According to r²SCAN, PbS2 (space group I4/mcm) has a pressure dependence ∂νi/∂P of the highest-frequency vibration of 5.0 cm-1/GPa, a Grueneisen coefficient of the highest-lying vibrational mode of 0.58, a minimum mode Grüneisen parameter for frequencies at or above 50 cm-1 of 0.54 and a K0 of 57 GPa.